| compound | space group | functional | E_vac − EF [eV] |
|---|---|---|---|
| Li₄HgBi₃(104) surface | P4/mmm | r2SCAN+rVV10 | 3.77 |